Computed values

C₁₆H₁₂ [P2₁/c]
functional: r2SCAN+rVV10
second-order elastic constant C44: 9.4 GPa
second-order elastic constant C55: 5.1 GPa
second-order elastic constant C66: 6.0 GPa
second-order elastic constant C15: 8.5 GPa
second-order elastic constant C25: -1.9 GPa
second-order elastic constant C35: -0.2 GPa

C₁₆H₁₁BrO₂ [P1̄]
functional: r2SCAN+rVV10
second-order elastic constant C45: -0.8 GPa
second-order elastic constant C46: -0.6 GPa
second-order elastic constant C56: -1.2 GPa

Sc3ZrN4 [Cmmm]
functional: r²SCAN
second-order elastic constant C44: 178 GPa
second-order elastic constant C55: 171 GPa
second-order elastic constant C66: 177 GPa

silicon diselenide [I4/mcm]
functional: r2SCAN+rVV10
remark: elastically unstable
second-order elastic constant C11: 7.6 GPa
second-order elastic constant C12: 11.9 GPa
second-order elastic constant C13: 5.6 GPa
second-order elastic constant C33: 108 GPa
second-order elastic constant C44: 9.6 GPa
second-order elastic constant C66: 10.4 GPa

Se₂F [P1]
functional: r2SCAN+rVV10
second-order elastic constant C11: 25.8 GPa
second-order elastic constant C12: 12.7 GPa
second-order elastic constant C13: 17.1 GPa
second-order elastic constant C22: 23.4 GPa
second-order elastic constant C23: 15.8 GPa
second-order elastic constant C33: 42.7 GPa

Ba2CaYCo8O14 [P1]
functional: r2SCAN+U
second-order elastic constant C44: 27.2 GPa
second-order elastic constant C55: 33.1 GPa
second-order elastic constant C66: 40.8 GPa
second-order elastic constant C14: 1.7 GPa
second-order elastic constant C15: 1.7 GPa
second-order elastic constant C16: -0.5 GPa

NbPd₄Pt₄ [I4/mmm]
functional: r²SCAN
second-order elastic constant C11: 349 GPa
second-order elastic constant C12: 137 GPa
second-order elastic constant C13: 195 GPa
second-order elastic constant C33: 299 GPa
second-order elastic constant C44: 101 GPa
second-order elastic constant C66: 43.6 GPa

BaCuPdF₆ [C2]
functional: r²SCAN
second-order elastic constant C44: 26.8 GPa
second-order elastic constant C55: 26.7 GPa
second-order elastic constant C66: 5.7 GPa
second-order elastic constant C15: 7.8 GPa
second-order elastic constant C25: -9.8 GPa
second-order elastic constant C35: 3.1 GPa

Ag₃Sn₂GeTe₆ [C2/m]
functional: r2SCAN+rVV10
second-order elastic constant C46: -3.1 GPa

Mg₂CoB₆ [Pbam]
functional: r²SCAN
second-order elastic constant C44: 112 GPa
second-order elastic constant C55: 123 GPa
second-order elastic constant C66: 213 GPa

Cu₂Si [C2/c]
functional: r²SCAN
second-order elastic constant C44: 35.5 GPa
second-order elastic constant C55: 48.1 GPa
second-order elastic constant C66: 69.2 GPa
second-order elastic constant C15: 12.7 GPa
second-order elastic constant C25: -1.4 GPa
second-order elastic constant C35: -5.7 GPa

PdCrF6 [P-1]
functional: r2SCAN+U
second-order elastic constant C24: -25.5 GPa
second-order elastic constant C25: 9.3 GPa
second-order elastic constant C26: -4.3 GPa
second-order elastic constant C34: 6.9 GPa
second-order elastic constant C35: -6.7 GPa
second-order elastic constant C36: -5.5 GPa